Simulation summary

compound; symmetry; case; method; remark; mean outward NN displacement Δr around the defect [Å]; maximum host-atom displacement [Å]
VOs; Pm-3m; neutral osmium vacancy, 32-atom simulation cell; DFT (r2SCAN); -; -0.147; 0.147
HfTi3Zn8; P3m1; neutral zinc vacancy (site 3 of 4), 36-atom simulation cell; DFT (r2SCAN); -; -0.025; 0.127
IrRh6Zn; P4/mmm; neutral iridium antisite on the zinc site, 32-atom simulation cell; DFT (r2SCAN); -; -0.013; 0.035
FeCoNiB3; Cm; neutral B vacancy (site 4 of 6), 36-atom cell; DFT (r2SCAN); doubtful; -0.011; 0.062
CaAg5In; I-4m2; neutral indium vacancy, 28-atom simulation cell; DFT (r2SCAN); -; -0.065; 0.173
Zr3SnTe8; P63mc; neutral Sn-on-Te antisite (site 4 of 4), 24-atom cell; DFT (PBEsol); -; -0.124; 0.894
Cr2Ru; Fd-3m; neutral chromium antisite on the ruthenium site, 24-atom simulation cell; DFT (r2SCAN); -; -0.006; 0.014
MgNbGa2; P4/mmm; neutral Nb vacancy, 32-atom cell; DFT (r2SCAN); -; -0.073; 0.198
Y8IrZn2; P-1; neutral zinc vacancy, 33-atom simulation cell; DFT (r2SCAN); -; -0.066; 0.744
NbMoPt14; P4/mmm; neutral platinum vacancy (site 1 of 5), 32-atom simulation cell; DFT (r2SCAN); -; -0.037; 0.062
Sc5Ag4Al; P4/mmm; neutral Al vacancy, 40-atom cell; DFT (r2SCAN); -; -0.095; 0.147
Y2Ir4GaGe3; P-4m2; neutral Ge vacancy (4-fold site), 30-atom cell; DFT (r2SCAN); -; -0.638; 0.658
TiMnFePt; F-43m; neutral Pt-on-Fe antisite, 32-atom cell; DFT (PBEsol); -; 0.059; 0.062
MgCd3SeTe3; P3m1; neutral tellurium antisite on the cadmium site (next to 1 Se and 3 Te), 32-atom simulation cell; DFT (r2SCAN); -; 0.139; 0.405
Ba2Au3; R-3m; neutral barium vacancy, 35-atom simulation cell; DFT (r2SCAN); -; 0.041; 0.121
MgY2HfO6; P21/c; neutral oxygen vacancy (site 3 of 3), 40-atom simulation cell; DFT (r2SCAN); -; 0.018; 0.070